We ran PBE+D3 on a (001)-oriented slab of RbF (around 11 angstroms thick, outermost rubidium swapped out for potassium) and found that its IP is 5.99 eV.
We ran PET-MAD-S 1.6 (machine-learned potential) on HfZrN (Cmmm, #65) and found that its V/N is 15.7 Å³/atom.
When V3MoO6 (R3, #146) is calculated with vdW-DF (remark: doubtful), the computed band gap is 0.00 eV.
We ran DFT (PBEsol) on the Co(110) surface (Fm-3m, #225) (thickness t = 8.6 Å) and found that its magnetic moment per atom is 1.72 μ_B/atom.
When BaGa4Sn (P3m1, #156) is calculated with DFT (PBEsol), the a-axis length is 4.760 Å, the length of lattice vector c is 7.170 Å, the volumetric mass density is 6.313 g/cm^3, the average distance from each atom to its closest neighbor is 2.885 Å and the closest atom–atom distance is 2.680 Å.
When WHfO4 (Pmmm, #47) is calculated with PET-MAD-S 1.6 (machine-learned potential), the bulk elastic modulus is 248 GPa.
When SnSe2O6 (P2_1/c, #14) is calculated with DFT (PBEsol), the heat of formation is -1.13 eV atom⁻¹.
We ran DFT (PBE) on the GaAl2P3(11-20) surface (P3m1, #156) (thickness t = 3.9 Å) and found that its surface energy σ is 0.66 J/m2.